Formula, Symmetry, Theory, Result
rhombohedral Ag6AsCl12, No. 148, r2SCAN+rVV10, "band centre from the Fermi level (filled shells, Cl 3p) -2.88 eV"
rhombohedral Y8GaP3Te4, No. 166, r2SCAN+rVV10, "band centre from the Fermi level (filled shells, P 3p) -3.21 eV; electrons per atom (filled shells, Te 5s) 1.6; band centre from the Fermi level (filled shells, Te 5s) -12.28 eV; electrons per atom (filled shells, Te 5p) 4.6; band centre from the Fermi level (filled shells, Te 5p) -3.89 eV"
InMo3Se3, P63/m, DFT (r2SCAN), "band centre from the Fermi level (filled shells, Se 4p) -4.03 eV"
monoclinic La4GeSbS2, No. 10, r2SCAN+rVV10, "band centre from the Fermi level (filled shells, S 3p) -4.22 eV"